Simulation summary

1. Fr2CdTe2 (space group Ibam): r2SCAN+rVV10 minimum cadmium–tellurium bond distance d_min 2.87 Å, minimum francium–cadmium bond distance d_min 3.92 Å
2. Pt3Sc2Si5 (space group Ibam): DFT-r2SCAN minimum platinum–silicon bond distance d_min 2.31 Å, minimum scandium–silicon bond distance d_min 2.90 Å
3. SrRh2Sb2 (space group P4/nmm): DFT-r2SCAN minimum rhodium–antimony bond distance d_min 2.63 Å, minimum strontium–antimony bond distance d_min 3.48 Å
4. AlBiGaSe4 (space group P4/nnc): r2SCAN+rVV10 minimum aluminum–selenium bond distance d_min 2.41 Å, minimum gallium–selenium bond distance d_min 2.42 Å, minimum bismuth–selenium bond distance d_min 2.96 Å
5. Na2Zn3(SeO3)4·2H2O (space group C2/c): r2SCAN+rVV10 minimum hydrogen–oxygen bond distance d_min 0.97 Å, minimum selenium–oxygen bond distance d_min 1.67 Å, minimum zinc–oxygen bond distance d_min 1.98 Å, minimum sodium–oxygen bond distance d_min 2.31 Å
6. As3P2SeY6 (space group C2/m): DFT-r2SCAN minimum yttrium–arsenic bond distance d_min 2.84 Å, minimum yttrium–phosphorus bond distance d_min 2.84 Å, minimum yttrium–selenium bond distance d_min 2.93 Å
7. RbNaCoO3 (space group C2/c): r2SCAN+U minimum cobalt–oxygen bond distance d_min 1.74 Å, minimum sodium–oxygen bond distance d_min 2.33 Å, minimum rubidium–oxygen bond distance d_min 2.76 Å
8. ordered Ba1.5Sr0.5Mg (space group P4/mmm): DFT-r2SCAN minimum barium–magnesium bond distance d_min 3.77 Å, minimum Sr–Sr interatomic distance 4.38 Å
9. Ag15Mg4Sn (space group P4/mmm): DFT-r2SCAN minimum Ag–Ag interatomic distance 2.90 Å, minimum magnesium–silver bond distance d_min 2.90 Å, minimum silver–tin bond distance d_min 2.94 Å
10. AuCuZn2 (space group Pmmn): DFT-r2SCAN minimum copper–zinc bond distance d_min 2.66 Å, minimum gold–zinc bond distance d_min 2.67 Å
11. RbBeAmF6 (space group P21/m): DFT-r2SCAN minimum beryllium–fluorine bond distance d_min 1.54 Å, minimum americium–fluorine bond distance d_min 2.35 Å, minimum rubidium–fluorine bond distance d_min 2.87 Å
12. Ca(OH)I·4H2O (space group P-1): r2SCAN+rVV10 minimum oxygen–hydrogen bond distance d_min 0.97 Å, minimum calcium–oxygen bond distance d_min 2.38 Å, minimum hydrogen–iodine bond distance d_min 2.53 Å